Calculated properties

AuCuIn2Sn4 (P3m1, trigonal), neutral Sn antisite on the Cu site, 32-atom cell, from the pure elements; r2SCAN+SOC; formation enthalpy: 0.7 eV
Sc3Rh2Ag (P4/mmm), neutral Sc vacancy (13-fold site), 24-atom cell, from the pure elements; HSE (remark: doubtful: it includes the strain energy of another functional's geometry); formation enthalpy: 2.7 eV
Mg2NiGa8 (P4/mmm, tetragonal), neutral Mg vacancy, 33-atom cell, from the pure elements; r²SCAN; formation enthalpy: 0.2 eV
Ru3GaAl2 (Cmmm, orthorhombic), neutral Ga antisite on the Al site, 24-atom cell, from the pure elements; r²SCAN; formation enthalpy: 0.8 eV
Sn2Si5C (Pm, monoclinic), neutral Sn antisite on the Si site (site 4 of 5), 32-atom cell, from the pure elements; r²SCAN; formation enthalpy: -0.7 eV
MgRh2NiN (P4/mmm, tetragonal), neutral Mg vacancy, 30-atom cell, from the pure elements; PET-OMat-S (machine-learned potential); formation enthalpy: 2.4 eV
Sr2PdNi3Sn4 (P-4m2, tetragonal), neutral Sn vacancy (site 2 of 3), 30-atom cell, from the pure elements; optB88-vdW (remark: doubtful: it includes the strain energy of another functional's geometry); formation enthalpy: 2.1 eV
Sn3Sb4 (P-43m, cubic), neutral Sb antisite on the Sn site, 28-atom cell, Sb-rich; MACE-MPA-0 (machine-learned potential); formation enthalpy: 0.5 eV
Zr2TiNb3N6 (P3m1, trigonal), neutral Ti antisite on the Nb site (site 2 of 3), 48-atom cell, from the pure elements; optB88-vdW (remark: doubtful: it includes the strain energy of another functional's geometry); formation enthalpy: -1.0 eV
Cs3Ag3P2 (R-3m), neutral Cs interstitial, 32-atom cell, from the pure elements; LDA (remark: doubtful: it includes the strain energy of another functional's geometry); formation enthalpy: 1.1 eV
Ta2Nb2MoP5 (P-6m2), neutral Ta interstitial, 30-atom cell, from the pure elements; r²SCAN; formation enthalpy: 7.1 eV
Ca2Pd3AuSi4 (P-4m2, tetragonal), neutral Pd vacancy (site 3 of 3), 40-atom cell, from the pure elements; SevenNet-l3i5 (machine-learned potential); formation enthalpy: 1.7 eV
SrPd2Zn (C2/m, monoclinic), neutral Pd vacancy, 36-atom cell, from the pure elements; BEEF-vdW (remark: doubtful: it includes the strain energy of another functional's geometry); formation enthalpy: 1.7 eV
Hf2V3Co (R-3m, rhombohedral), neutral Hf antisite on the vanadium site, 24-atom cell, from the pure elements; r2SCAN+rVV10+SOC; formation enthalpy: 0.9 eV
SrPtNiGa2 (P4/nmm, tetragonal), neutral Ga vacancy (4-fold site), 30-atom cell, from the pure elements; r²SCAN; formation enthalpy: 1.6 eV
Y5Ir2Sb (Fmmm), neutral Ir-on-Sb antisite, 32-atom cell, from the pure elements; GGA-PBEsol; formation enthalpy: 1.2 eV
La2Pd4AuSb3 (P-4m2), neutral Sb vacancy (4-fold site), 30-atom cell, from the pure elements; HSE (remark: doubtful: it includes the strain energy of another functional's geometry); formation enthalpy: 2.6 eV
MgHfPt2Bi2 (Fdd2, orthorhombic), neutral Pt antisite on the Mg site, 24-atom cell, from the pure elements; GGA-PBEsol; formation enthalpy: 2.5 eV
Ag9Zn2Al (P4/mmm, tetragonal), neutral Zn antisite on the Ag site (site 2 of 4), 24-atom cell, from the pure elements; HSE (remark: doubtful: it includes the strain energy of another functional's geometry); formation enthalpy: 0.0 eV
Ag5InSn (P4/mmm, tetragonal), neutral Sn vacancy, 28-atom cell, from the pure elements; GGA-PBEsol (remark: doubtful); formation enthalpy: 1.3 eV
ordered Hf0.25Zr0.75Zn2 (P3m1, trigonal), neutral Zr antisite on the Zn site (site 1 of 4), 36-atom cell, from the pure elements; HSE (remark: doubtful: it includes the strain energy of another functional's geometry); formation enthalpy: 0.7 eV
Ca2RhIn3 (P63/mmc), neutral Ca vacancy, 36-atom cell, from the pure elements; GGA-PBEsol; formation enthalpy: 2.2 eV
PtPdNi2 (Cm, monoclinic), neutral Pt vacancy, 36-atom cell, from the pure elements; PET-OMat-S (machine-learned potential); formation enthalpy: 1.5 eV
Hg2AsCl2 (C2/m, monoclinic), neutral Cl vacancy (site 2 of 3), 40-atom cell, from the pure elements; GGA-PBEsol (remark: doubtful: a label or description may not fit the structure that was computed); formation enthalpy: 1.5 eV
Zr2CoNi9 (P4/mmm), neutral Ni vacancy (site 1 of 4), 48-atom cell, from the pure elements; PET-OMat-S (machine-learned potential); formation enthalpy: 1.8 eV
ZrPd12Bi3 (P4/mmm, tetragonal), neutral Pd vacancy (site 1 of 5), 32-atom cell, from the pure elements; HSE (remark: doubtful: it includes the strain energy of another functional's geometry); formation enthalpy: 2.3 eV
YScCu (P4/nmm, tetragonal), neutral Y antisite on the Sc site, 24-atom cell, from the pure elements; BLYP (remark: doubtful: it includes the strain energy of another functional's geometry); formation enthalpy: 0.4 eV
ordered Hf0.75Ti0.25Ir3 (P4/mmm, tetragonal), neutral Hf vacancy (site 2 of 2), 32-atom cell, from the pure elements; r²SCAN; formation enthalpy: 6.2 eV
K3TiTa2O9 (P-3m1, trigonal), neutral interstitial O, 30-atom cell, from the pure elements; r2SCAN+rVV10; formation enthalpy: 1.2 eV
SnTeS4, neutral Te vacancy in a sheet, 36-atom cell, from the pure elements; PET-OMAD-S (machine-learned potential); formation enthalpy: 3.9 eV
YIrAsO (P4/nmm), neutral N interstitial, 32-atom cell, from the pure elements; GGA-PBEsol; formation enthalpy: 1.5 eV
La3Ag3Zn8 (C2/m, monoclinic), neutral La vacancy (site 2 of 2), 28-atom cell, from the pure elements; HSE (remark: doubtful: it includes the strain energy of another functional's geometry); formation enthalpy: 3.1 eV